Calculated properties

tetragonal PtBi₂ (platinum dibismuthide) in I4/mmm, +1% biaxial strain in the (001) plane by PBE+D3(BJ) → lattice constant a 3.428 Å, lattice constant c 12.47 Å, density 13.89 g/cm³, mean distance to the nearest neighbour 2.976 Å, shortest distance from Bi to its first shell of neighbours 2.976 Å, longest distance from Bi to its first shell of neighbours 2.976 Å; vs experiment: unstrained PtBi2 (pyrite, Pa-3): density 13.526 g/cm³ (298 K)
monoclinic AuCu₅Sn₆ in C2/m, +3% biaxial strain in the (010) plane by DFT (PBE) → lattice constant a 13.04 Å, lattice constant b 4.082 Å, lattice constant c 9.309 Å, density 8.226 g/cm³, mean distance to the nearest neighbour 2.684 Å, shortest distance from Cu to its first shell of neighbours 2.609 Å
rhombohedral ordered Ge₀.₇₅Si₀.₂₅ in R3m by r2SCAN meta-GGA → lattice constant a 3.965 Å, lattice constant c 19.42 Å, density 4.634 g/cm³, mean distance to the nearest neighbour 2.413 Å
tetragonal KScSn₂O₆ in P4/mmm by DFT (PBEsol) → lattice constant a 3.976 Å, lattice constant c 8.030 Å, density 5.460 g/cm³, mean distance to the nearest neighbour 2.148 Å, shortest distance from O to its first shell of neighbours 1.995 Å, longest distance from O to its first shell of neighbours 2.023 Å
monoclinic Pb₃Zn₂SeTe₄ in C2/m, +0.8% uniaxial strain along [100] by r2SCAN meta-GGA → lattice constant a 16.98 Å, lattice constant b 4.438 Å, lattice constant c 11.18 Å, density 6.867 g/cm³, mean distance to the nearest neighbour 2.732 Å, shortest distance from Zn to its first shell of neighbours 2.568 Å
tetragonal ordered Hf₀.₂Ti₀.₈N in I4/m, +3% uniaxial strain along [001] by r2SCAN meta-GGA → lattice constant a 6.773 Å, lattice constant c 4.444 Å, density 7.167 g/cm³, mean distance to the nearest neighbour 2.101 Å, shortest distance from Ti to its first shell of neighbours 2.087 Å, longest distance from Ti to its first shell of neighbours 2.222 Å
LaAu2Si2 in I4/mmm, -1.5% biaxial strain in the (001) plane by r2SCAN meta-GGA → lattice constant a 4.305 Å, lattice constant c 10.38 Å, density 10.16 g/cm³, mean distance to the nearest neighbour 2.628 Å, shortest distance from Au to its first shell of neighbours 2.576 Å, longest distance from Au to its first shell of neighbours 2.576 Å; vs experiment: unstrained LaAu2Si2 (ThCr2Si2 type, I4/mmm): a = 4.337, c = 10.18 Å (X-ray powder diffraction)
tetragonal CaNi₂O₄ in I4₁/a, +3.6% biaxial strain in the (001) plane by DFT (PBEsol) → lattice constant a 5.810 Å, lattice constant c 9.264 Å, density 4.704 g/cm³, mean distance to the nearest neighbour 1.901 Å, shortest distance from Ca to its first shell of neighbours 2.440 Å, longest distance from Ca to its first shell of neighbours 2.514 Å